monoclinic InGaZnO4 (space group P2/m, monoclinic), oxygen–aluminum complex (O_i–Al_Zn), Ga and Zn ordered in rows, charge 0, spin 1/2, about C1 symmetry, nucleus: Al with 5 O at 1.79 to 1.87 Å, part of the defect, 1.79 Å from the atom with the most spin by r²SCAN on HSE06 geometries (remark: this charge is never the stable one; the isotropic part lacks core polarization) → ²⁷Al isotropic hyperfine coupling constant -25.4 MHz, ²⁷Al dipolar hyperfine coupling b (A_∥ = a_iso + 2b) -0.87 MHz
Si-O bond breaking by HF2⁻(aq) in SiO2 modeled as a Si(OH)3-OSiH3 cluster, no further explicit waters, etchant at 1 mol/L, associative path by LC-ωPBE-D3(BJ)/SMD//B3LYP-D4 (remark: this method missed its lab check; with so few waters the separated reactants lie too high, so the etchant seems too reactive) → G(reactant complex) − G(separated reactants) at 25 °C -2.1 kJ/mol, relative Gibbs energy of TS1 (Si-F formation, 25 °C, separated reactants taken as zero) 33.8 kJ/mol, ΔG_IM relative to the sum of the isolated reactants (adduct intermediate, T = 25 °C) 19.9 kJ/mol, ΔG_TS2 (Si-O breaking + H transfer, T = 25 °C, relative to the free reactants) 37.2 kJ/mol, relative Gibbs energy of the post-reaction complex (25 °C, separated reactants as zero) -3.0 kJ/mol
interstitial Co in amorphous GeSe2, midgap Fermi level by r2SCAN meta-GGA (remark: not checked against measurements; a learned potential made the glass; the guest binds to a flaw of the glass in some cells) → minimum-energy charge state q 0.00 e
fluorinated wurtzite ZnO(10-10), with 11.9 F per nm², ligand transfer F* + Si(CH3)3(NMe2) → NMe2* + SiF(CH3)3, which hands NMe2 to a top Zn atom (originally bonded to 4 F and 1 O), 1.34 nm² cell by HSE06-D3(BJ)//r²SCAN+rVV10 (remark: not checked against measurements; includes a rearrangement after desorption; its electronic state is in doubt; the path was followed in a higher electronic state; the surface is metastable, as it has a lower form) → E_des of the gaseous product -0.78 eV
the second transition state in the aqueous cleavage of the Si-Ge bond of Si(GeH3)(OH)2-GeH3 (a cluster model of SiGe) by HF with acetic acid, 3 further explicit waters, etchant at 1 mol/L, its parts already together, associative path; at this point: Si-Ge breaks by B3LYP-D4/C-PCM → Si–Ge(leaving group) distance 3.154 Å, magnitude of the imaginary vibrational frequency 63 cm-1
gaseous [CuH]2, name: copper monohydride dimer by PBE0-D3(BJ)//ωB97X-D3(BJ) (remark: not checked against measurements; the double hybrid and the other functionals disagree) → vertical IP 8.26 eV
isolated GaN(10-10) slab of 5 cation planes built from the P6_3mc wurtzite phase, unpassivated by r²SCAN+rVV10 (remark: this method missed its lab check) → bulk-referenced out-of-plane strain between cation planes 1 and 2 (labeled from the surface, two-face average) -2.8 %, bulk-referenced out-of-plane strain between cation planes 2 and 3 (labeled from the surface, two-face average) -0.6 %
P-doped SnO2 (P42/mnm, 4.17% of Sn sites substituted, 1.1×10²¹ cm⁻³), periodic dopants in the neutral charge state, lattice vectors of the r2SCAN-relaxed undoped host, spin-orbit effects omitted by LAK on r²SCAN geometries (remark: not checked against measurements) → energy of the lowest VBM-derived level in the doped crystal relative to the undoped VBM -0.300 eV, VBM spectral weight (lowest split component) 10 %, doping-induced shift of the second-lowest sublevel of the split valence band edge 0.113 eV, SW of the 2nd-lowest VBM sublevel 86 %